First-principles data

crystal  system  theory  remark  result
In-Ga-Zn oxide (amorphous, 5:1:3 metal atomic ratio)  In atom (bonded to 5 O; to 6 O without the defect; 2.52 Å from the defect) at an O vacancy (charge 0; the missing O was bonded to 3 In; nearest metals In at 2.0 Å, Zn at 2.2 Å, In at 2.4 Å, In at 2.5 Å and In at 2.9 Å)  LAK on r²SCAN geometries  such values missed their lab check, which had only other elements; a learned potential made the glass; the structure isn't a minimum in HSE06; it may ionize in a larger cell  indium-115 quadrupolar coupling C_Q 158 MHz
InGaZnO₄ (amorphous, quench rate = 270 K/ps)  O atom (bonded to 1 In, 2 Ga and 1 Zn at 1.89 to 2.24 Å), quenched structure 2, no defects  r2SCAN meta-GGA  such values missed their lab check; a learned potential made the glass  ¹⁷O QCC (C_Q) 1.78 MHz; quadrupolar asymmetry parameter η_Q 0.55